Simulation summary

compound & space group & system & theory & average volume per atom [Å³/atom] \\
\hline
ordered Sn₀.₂₅Si₀.₇₅ & Cmcm & ε_biax = -3% in the (001) plane & DFT (LDA) & 21.7 \\
Sn₃TaS₅Te₃ & Pm & - & r2SCAN+rVV10 & 26.8 \\
AlZnCu₆ & P6̄m2 & - & PET-OMAD-S (machine-learned potential) & 11.9 \\
ZrSnS4 & Cm & - & rVV10 & 23.5 \\
W5TaAl2 & P-4m2 & - & DFT-HSE06 & 15.5 \\
ZnAuTa₂ & Cmm2 & - & DFT-PBEsol & 16.5 \\
Al₄V₄Nb₃Ta & Pmm2 & ε_biax = +1% in the (001) plane & r2SCAN+SOC & 15.7 \\
OsLaSi₃ & I4mm & - & HSEsol+SOC & 17.8 \\